First-principles data

tetragonal Ag5HfMg4 in P4/mmm, no. 123
functional: r2SCAN
average DOS within approximately ±0.2 eV of the Fermi level: 0.455 states/eV per atom

tetragonal Al2AuSrGe in I4mm, no. 107, at 1 GPa
functional: mBEEF
average DOS within approximately ±0.2 eV of the Fermi level: 0.249 states/eV per atom